{"compound": "hexagonal Al1 Mn3", "space_group": "P6₃/mmc, hexagonal", "method": "MS-PBEl", "remark": "not the ground state", "DOS near EF (about ±0.2 eV) [states/eV per atom]": 0.847, "spin polarization P close to the Fermi level [%]": -1.33, "largest atomic spin magnetic moment [μB]": 1.867}
{"compound": "hexagonal Ni3 W1", "space_group": "P6₃/mmc, hexagonal", "method": "r²SCAN+rVV10", "DOS near EF (about ±0.2 eV) [states/eV per atom]": 0.918}
{"compound": "tetragonal Hf2 Ru1 Ti1", "space_group": "P4/mmm, tetragonal", "system": "+0.75% biaxial strain parallel to (001)", "method": "OFR2", "DOS near EF (about ±0.2 eV) [states/eV per atom]": 1.280, "⟨vF⟩ [10⁵ m/s]": 2.906, "strain energy per atom [meV atom⁻¹]": 1.261, "average in-plane normal stress (+ tensile, − compressive) [GPa]": 1.835}
{"compound": "cubic Al1 Cu2 Ti1", "space_group": "Fm-3m, cubic", "method": "SCAN", "DOS near EF (about ±0.2 eV) [states/eV per atom]": 0.392, "⟨vF⟩ [10⁵ m/s]": 5.453}
{"compound": "tetragonal Ba2 Co1 F6", "space_group": "I4/mmm, tetragonal", "method": "GGA-PBEsol", "DOS near EF (about ±0.2 eV) [states/eV per atom]": 0.585, "spin polarization P close to the Fermi level [%]": -100, "largest atomic spin magnetic moment [μB]": 2.663}
{"compound": "tetragonal Rb", "space_group": "I4₁/amd, tetragonal", "method": "GGA-PBEsol", "DOS near EF (about ±0.2 eV) [states/eV per atom]": 0.882, "⟨vF⟩ [10⁵ m/s]": 6.491, "total energy with respect to the body-centered cubic phase [meV atom⁻¹]": 60.36}
{"compound": "orthorhombic Au6 In2 Sb1 Sn1", "space_group": "Pmm2, orthorhombic", "method": "GGA-PBEsol", "DOS near EF (about ±0.2 eV) [states/eV per atom]": 0.386}
{"compound": "rhombohedral Fe3 Ni1", "space_group": "R-3m, rhombohedral", "method": "GGA-PBEsol", "remark": "doubtful: two programs disagree under PBEsol", "DOS near EF (about ±0.2 eV) [states/eV per atom]": 1.004}
{"compound": "tetragonal Co1 Nb5 W4", "space_group": "P4/mmm, tetragonal", "method": "GAM", "remark": "not the ground state; doubtful", "DOS near EF (about ±0.2 eV) [states/eV per atom]": 0.823}
{"compound": "cubic Ba1 S3 V1", "space_group": "Pm-3m, cubic", "system": "at p = 4 GPa", "method": "GGA-PBEsol", "DOS near EF (about ±0.2 eV) [states/eV per atom]": 0.518, "spin polarization P close to the Fermi level [%]": 16.68}
{"compound": "tetragonal Au2 La1 Li2", "space_group": "I4/mmm, tetragonal", "system": "+1.6% (001) biaxial strain, out-of-plane dimension fixed", "method": "HSE06", "DOS near EF (about ±0.2 eV) [states/eV per atom]": 0.456}
{"compound": "tetragonal ordered Cd₀.₅Zn₀.₅S", "space_group": "P4/mmm, tetragonal", "system": "lattice fixed to that of CdZnSe₂", "method": "N12", "DOS near EF (about ±0.2 eV) [states/eV per atom]": 0.253, "⟨vF⟩ [10⁵ m/s]": 2.467, "shear modulus (VRH average) [GPa]": 17.04, "Young's modulus (Voigt–Reuss–Hill average) [GPa]": 44.72, "single-crystal elastic constant C11 [GPa]": 78.98, "single-crystal elastic constant C12 [GPa]": 4.15}
{"compound": "V5Se4", "space_group": "I4/m", "system": "+0.75% biaxial strain in the (001) plane", "method": "MVS", "remark": "doubtful: the average over energy may be far from the value at the Fermi level itself, and can even change the other way", "DOS near EF (about ±0.2 eV) [states/eV per atom]": 0.729}
{"compound": "Y2Hf2Rh3", "space_group": "R-3m", "method": "LDA", "DOS near EF (about ±0.2 eV) [states/eV per atom]": 0.654}
{"compound": "RhNiZnGa", "space_group": "F-43m", "system": "+1.2% biaxial strain in the (110) plane", "method": "HSE06", "DOS near EF (about ±0.2 eV) [states/eV per atom]": 0.342, "⟨vF⟩ [10⁵ m/s]": 6.081, "strain energy per atom [meV atom⁻¹]": 2.902, "average in-plane normal stress (+ tensile, − compressive) [GPa]": 2.853}
{"compound": "orthorhombic Al5 Co2 Ni1 Rh1 Ru1", "space_group": "Amm2, orthorhombic", "method": "SOGGA", "DOS near EF (about ±0.2 eV) [states/eV per atom]": 0.368, "spin polarization P close to the Fermi level [%]": 6.90, "largest atomic spin magnetic moment [μB]": 0.169}
{"compound": "monoclinic Ge4 Lu3 Sc1", "space_group": "Cm, monoclinic", "system": "-2% biaxial strain parallel to (010)", "method": "HSE12", "remark": "doubtful: the average over energy may be far from the value at the Fermi level itself, and can even change the other way", "DOS near EF (about ±0.2 eV) [states/eV per atom]": 0.354}
{"compound": "Ca3Au2AgTl3", "space_group": "P-62m", "method": "SCAN", "remark": "doubtful", "DOS near EF (about ±0.2 eV) [states/eV per atom]": 0.506}
{"compound": "Nb3Co2Cu2", "space_group": "I4/mmm", "system": "at 3 GPa", "method": "r²SCAN", "remark": "doubtful: two programs disagree under PBEsol", "DOS near EF (about ±0.2 eV) [states/eV per atom]": 0.499, "largest atomic spin magnetic moment [μB]": 1.157}
{"compound": "hexagonal O1 Sc2 Ti1", "space_group": "P6₃/mmc, hexagonal", "system": "+1% biaxial strain parallel to (0001)", "method": "BEEF-vdW", "DOS near EF (about ±0.2 eV) [states/eV per atom]": 0.916, "strain energy per atom [meV atom⁻¹]": 2.291, "average in-plane normal stress (+ tensile, − compressive) [GPa]": 2.406}
{"compound": "orthorhombic Cu3 Fe1 Pd3 Pt1", "space_group": "Pmm2, orthorhombic", "method": "GAM", "DOS near EF (about ±0.2 eV) [states/eV per atom]": 0.529, "spin polarization P close to the Fermi level [%]": -32.25, "largest atomic spin magnetic moment [μB]": 3.336}
{"compound": "tetragonal Ru4 Ta5 W1", "space_group": "P4/mmm, tetragonal", "method": "r²SCAN", "DOS near EF (about ±0.2 eV) [states/eV per atom]": 0.953}
{"compound": "D022 NbAl₃", "system": "+1% biaxial strain parallel to (110)", "method": "LDA", "DOS near EF (about ±0.2 eV) [states/eV per atom]": 0.164, "⟨vF⟩ [10⁵ m/s]": 2.927, "strain energy per atom [meV atom⁻¹]": 3.199, "average in-plane normal stress (+ tensile, − compressive) [GPa]": 3.382}
{"compound": "tetragonal La1 Mn2 Sn2", "space_group": "I4/mmm, tetragonal", "method": "GGA-PBEsol", "DOS near EF (about ±0.2 eV) [states/eV per atom]": 0.831, "largest atomic spin magnetic moment [μB]": 3.237}
{"compound": "MoInOF2", "space_group": "P4/mmm", "method": "LAK", "DOS near EF (about ±0.2 eV) [states/eV per atom]": 0.489}
{"compound": "hexagonal Co1 Mn3", "space_group": "P6₃/mmc, hexagonal", "system": "at p = 2 GPa", "method": "EV93", "DOS near EF (about ±0.2 eV) [states/eV per atom]": 1.141}
{"compound": "monoclinic Ni1 Si4 Ti1 W2", "space_group": "Pm, monoclinic", "method": "OFR2", "DOS near EF (about ±0.2 eV) [states/eV per atom]": 0.640}
{"compound": "hexagonal Cs1 S2 Tm1", "space_group": "P6₃/mmc, hexagonal", "method": "PBEsol+SOC", "DOS near EF (about ±0.2 eV) [states/eV per atom]": 1.900, "largest atomic spin magnetic moment [μB]": 1.491, "largest absolute orbital contribution to an atom's magnetic moment [μB]": 2.573}
{"compound": "WFe3Si2", "space_group": "P4/mmm", "system": "at 3 GPa", "method": "GGA-PBEsol", "DOS near EF (about ±0.2 eV) [states/eV per atom]": 0.543}
{"compound": "orthorhombic ordered EuMg₀.₅Zn₀.₅Al₃", "space_group": "C222, orthorhombic", "system": "+3% biaxial strain parallel to (100)", "method": "r²SCAN", "remark": "doubtful", "DOS near EF (about ±0.2 eV) [states/eV per atom]": 0.480}
{"compound": "tetragonal Al1 Cr2 Mn3", "space_group": "P4/mmm, tetragonal", "system": "at p = 10 GPa", "method": "r²SCAN", "DOS near EF (about ±0.2 eV) [states/eV per atom]": 0.502}
{"compound": "trigonal Ag2 In2 Mg1 Sr1", "space_group": "P-3m1, trigonal", "method": "GGA-PBEsol", "DOS near EF (about ±0.2 eV) [states/eV per atom]": 0.428}